Simulation summary

Q: What does harmonic transition-state theory on RPBE//rev-vdW-DF2 give for the reaction Cu(P(CH3)3)(acac)* → Cu(CH3C(O)CHC(CH2)O)(P(CH3)3)* + H* on Al-terminated θ-CuAl2(001) precovered with 16.4 H per nm² (1.83 nm² cell, acac: acetylacetonate) (remark: the surface itself rearranges; the layer rearranges into a higher form than its reference, and a lower one may exist; may include a further rebuilding of the surface; a lower path, on which other bonds change too, may exist; may be too fast, as any rise to the separated fragments isn't counted)?
A: The log10 of the reactive sticking coefficient at 300 °C, neglecting site blocking by the layer is -31.8.

Task: estimate the harmonic transition-state theory on optB88-vdW//rev-vdW-DF2 result for the loss of one O atom from adsorbed RuOF4 to the Ru(0001) surface, leaving RuF4* and O*, at a silicon precoverage of 11.8 atoms per nm² (1.02 nm² cell) (remark: the same calculation in rev-vdW-DF2 missed its lab check on clean surfaces' barriers; the layer has a lower arrangement that the search missed; the surface itself rearranges; no saddle was found on the path; may be too fast, as any rise to the separated fragments isn't counted; further bonds break past the saddle).
Answer: common logarithm of the reaction probability per molecule striking the surface from the gas at 300 °C 0.0

Task: estimate the harmonic transition-state theory on RPBE//rev-vdW-DF2 result for the reaction Rh(hfac)(CO)2* → Rh(CO)2* + hfac* on Rh(211) precovered with 10.1 H per nm² (1.78 nm² cell, hfac: hexafluoroacetylacetonate) (remark: the barrier may be far too high, as the path may not begin at the reactant's lowest pose; DFT didn't follow the whole path; may be too fast, as any rise to the separated fragments isn't counted).
Answer: log10 of the reactive sticking coefficient at 300 °C, neglecting site blocking by the layer -12.6

Task: estimate the harmonic transition-state theory on RPBE//rev-vdW-DF2 result for the reaction Ti(CH3)Cl3* → TiCl3* + CH3* on Si-terminated C54-TiSi2(111) precovered with 10.3 Cl per nm² (1.36 nm² cell) (remark: the layer has a lower arrangement that the search missed; the surface itself rearranges; counts from the reactant's rearranged layer; may include a further rebuilding of the surface; may be too fast, as any rise to the separated fragments isn't counted).
Answer: log10 of the reactive sticking coefficient at 300 °C, neglecting site blocking by the layer -18.4

Q: What does harmonic transition-state theory on RPBE//rev-vdW-DF2 give for the decomposition of adsorbed Si2Cl6 to adsorbed SiCl2SiCl3 and adsorbed Cl on silicon-terminated tetragonal MoSi2(112) with 16.9 extra silicon atoms preadsorbed per square nanometer (1.24 nm² cell) (remark: the layer has a lower arrangement that the search missed; the surface itself rearranges; counts from the reactant's rearranged layer; DFT didn't follow the whole path; may be too fast, as any rise to the separated fragments isn't counted)?
A: The common logarithm of the reaction probability per molecule striking the surface from the gas at 300 °C is -16.3.

Task: estimate the harmonic transition-state theory on r²SCAN+rVV10//rev-vdW-DF2 result for the surface reaction CH3CH2I_ads → CH2CH2I_ads + H_ads on Mo(110) with 1.8 × 10¹⁴ cm⁻² of preadsorbed CH2CHCHCH2 (1.12 nm² cell) (remark: the same calculation in rev-vdW-DF2 missed its lab check on clean surfaces' barriers; the layer has a lower arrangement that the search missed; any barrier to entering the layer is left out; the saddle is mainly another motion than the bond's breaking; further bonds break past the saddle).
Answer: log10 of the reactive sticking coefficient at 300 °C, neglecting site blocking by the layer 0.0

Q: What does harmonic transition-state theory on optB88-vdW//rev-vdW-DF2 give for the reaction Ni(CH2CHCH2)(Cp)* → Ni(CH2CHCH)(Cp)* + H* on Ni/Si-terminated NiSi(111) precovered with 4.3 I per nm² (1.16 nm² cell) (remark: the same calculation in rev-vdW-DF2 missed its lab check on clean surfaces' barriers; the layer rearranges into a higher form than its reference, and a lower one may exist; any barrier to entering the layer is left out; may be too fast, as any rise to the separated fragments isn't counted)?
A: The log10 of the reactive sticking coefficient at 300 °C, neglecting site blocking by the layer is -4.6.

Task: estimate the harmonic transition-state theory on RPBE//rev-vdW-DF2 result for the reaction Ir(C2H4)2(Cp)* → Ir(C2H4)(Cp)* + C2H4* on Ir(111) precovered with 7.4 O per nm² (1.61 nm² cell) (remark: the barrier may be far too high, as the path may not begin at the reactant's lowest pose; any barrier to entering the layer is left out; DFT didn't follow the whole path; may be too fast, as any rise to the separated fragments isn't counted).
Answer: log10 of the reactive sticking coefficient at 300 °C, neglecting site blocking by the layer -21.1